Computed values

| Compound | Symmetry | Functional | Rigidity modulus [GPa] | Tensile modulus [GPa] | expt. |
|---|---|---|---|---|---|
| sillimanite (Al₂SiO₅) | Pnma | r2SCAN | 94 | 239 | shear modulus 95.1 GPa (sillimanite, single crystal, Voigt average of single-crystal stiffnesses, Brillouin scattering), Young's modulus 236 GPa (sillimanite, single crystal, isotropic average) |
| Ba3B14 | P4/mmm | r2SCAN+rVV10 | 75 | 175 | - |
| triclinic Mg₇Mn₅Fe₅Ge₆O₃₂ | P-1 | r2SCAN+U | 79 | 206 | - |
| rhombohedral MgHfI₃Cl₃ | R3 | r2SCAN+rVV10 | 8 | 21 | - |
| tetragonal Rh₂TiGe | I4/mmm | r2SCAN | 79 | 211 | - |
| rhombohedral CsY₃Te₄ | R-3m | PBEsol | 19 | 49 | - |
| B2 HfCo | - | r2SCAN | 85 | 216 | - |
| monoclinic Sn₅O₆ | P2₁ | r2SCAN | 17 | 40 | - |
| monoclinic Ba₂Cu₂O₃ | C2/m | r2SCAN | 18 | 48 | - |
| FeBe | P4/mmm | r2SCAN | 88 | 223 | - |
| orthorhombic Y₇Co₆Al₅ | Pmc2₁ | r2SCAN | 38 | 96 | - |
| orthorhombic CaCoPt₄AuSn | Pmmn | r2SCAN | 24 | 68 | - |
| orthorhombic Sr₂SiO₄ | Pnma | r2SCAN | 39 | 102 | - |
| orthorhombic SrCuSbSeS₂ | Pmn2₁ | r2SCAN+rVV10 | 19 | 48 | - |
| Mg5Ta4O15 | P1 | r2SCAN | 95 | 242 | - |
| monoclinic Ba₂WO₂N₂ | P2₁/c | r2SCAN | 31 | 81 | - |